Calculated properties

* TlLa2NiO6 (P21/c): r2SCAN+U mean electron effective mass 1.40 electron masses
* La2Ru2Ir3B4 (Fmmm): DFT-r2SCAN interband ε2 (3 eV) 14, interband ε2 (5 eV) 9.7
* BaAu5 (P6/mmm): DFT-r2SCAN absorption of a small sphere in water (400 to 700 nm) 28 μm²/μm³, absorption of a small sphere in water (700 to 1350 nm) 6.6 μm²/μm³
* Zr3Ir4Ge2Si2 (Immm): DFT-r2SCAN electrons per atom (filled shells, Zr 4d) 3.1, band centre from the Fermi level (filled shells, Zr 4d) -2.79 eV, electrons per atom (filled shells, Ir 5d) 8.1, band centre from the Fermi level (filled shells, Ir 5d) -3.48 eV, electrons per atom (filled shells, Ge 4s) 1.3, band centre from the Fermi level (filled shells, Ge 4s) -9.70 eV